First-principles data

Bi1 Ge1 Pt2 (010) surface in Pbcm, film 7.3 angstroms in thickness / DFT-r2SCAN / density of states within about 0.2 eV of the Fermi level: 0.334 states/eV per atom
intermetallic Pd3Cu (0001) surface in P6_3/mmc, film 8.9 angstroms in thickness / LDA (VWN) / density of states within about 0.2 eV of the Fermi level: 1.285 states/eV per atom
strontium magnesium hydride SrMgH4 in Cmc2_1 / DFT-PBEsol / volume: 12.0 Å³/atom
intermetallic PtCuAl4 (001) surface in C2/m, film 21.1 angstroms in thickness / r2SCAN+SOC / density of states within about 0.2 eV of the Fermi level: 0.353 states/eV per atom
ruthenium silicide Ru2Si in C2/m, (001) surface plane, film 10.8 angstroms in thickness / HSE12s / density of states within about 0.2 eV of the Fermi level: 0.421 states/eV per atom
intermetallic ScMnNi4 in F-43m, Cu_Ni, substitution level 1/16 / DFT-PBEsol / substitution energy: 0.29 eV
YSc2N in R-3m, neutral Y vacancy, 36-atom cell, from the pure elements / DFT-r2SCAN (remark: doubtful: it includes the strain energy of another functional's geometry) / formation energy: 0.18 eV
manganese chromium cobalt germanide Mn2CrCo6Ge3 in C2/m / DFT-PBEsol / theoretical band gap: 0.00 eV
intermetallic Y3RhZn2 in P4/mmm / DFT-PBEsol / density of states within about 0.4 eV of the Fermi level: 0.710 states/eV per atom
Ga4Se3S in Pmc21, sheet, 2 layers / rVV10 / cleavage energy: 0.32 J/m2
cesium bismuth nitride CsBiN in C2/m / DFT-r2SCAN / lattice constant a: 9.465 Å / lattice constant b: 5.489 Å / lattice constant c: 9.152 Å
ordered CoPTe0.25Se0.75 in Pc / evGW@r2SCAN / theoretical band gap: 1.40 eV
intermetallic La2Ir2Cu in Immm / DFT-PBEsol / lowest optical phonon at the zone centre (negative if imaginary): 72.02 cm⁻¹
ordered GeS0.5Se1.5 in Cm, I_Se (site 1 of 3), substitution level 1/18 / HSE06+D3(BJ) / theoretical widest gap near the Fermi level: 1.534 eV / theoretical gap between filled and empty levels: 0.000 eV
palladium zinc arsenide Pd8Zn2As in Immm, neutral Zn_Pd (next to 8 Pd and 4 Zn), 33-atom cell, chemical potentials of the pure elements / r2SCAN+SOC (remark: doubtful: it includes the strain energy of another functional's geometry) / formation energy: -0.73 eV
In2AlPAs2 in P3m1, Hg substituting for Al (next to 1 As and 3 P), 1 in 8 / DFT (LDA) / theoretical gap between filled and empty levels: 0.000 eV
CuSn4 in P4/nbm, (100) surface, 9.4 Å film / DFT (LDA) / surface energy: 0.72 J/m2
Ge1 I1 O6 Rb1 in P312, neutral He_i, supercell of 27 atoms / DFT-HSE06 / theoretical widest gap near the Fermi level: 4.830 eV / theoretical gap between filled and empty levels: 4.830 eV
cadmium tin oxide Cd6SnO8 in Fm-3m, neutral V_O (5-fold site), supercell of 30 atoms / DFT-HSE06 / theoretical widest gap near the Fermi level: 0.221 eV / theoretical gap between filled and empty levels: 0.221 eV
intermetallic Ag5Al2 (10-11) surface in R-3m, film 7.5 angstroms in thickness / vdW-DF-C09 (remark: doubtful: the cells may differ in a second way, such as a distortion that only some of them made, so their differences needn't come from the stated change) / work function: 4.31 eV
potassium azide (11-20) surface in R-3m, film 4.1 angstroms in thickness / DFT-r2SCAN / surface energy: 0.17 J/m2
ordered In0.125Ga0.875Sb in Pmm2, Si_Ga (site 1 of 5), substitution level 1/14 / DFT-PBEsol / theoretical gap between filled and empty levels: 0.000 eV
intermetallic La5Ir2Zn5, thin (100)-oriented layer, roughly 12 angstroms thick, using the ordered phase's crystallographic axes, outermost lanthanum atoms replaced by scandium / DFT-HSE06 / theoretical band gap: 0.00 eV
MgSc2Al9 in P4/mmm, W substituting for Sc, 1 in 8 / DFT (LDA) / density of states within about 0.4 eV of the Fermi level: 0.413 states/eV per atom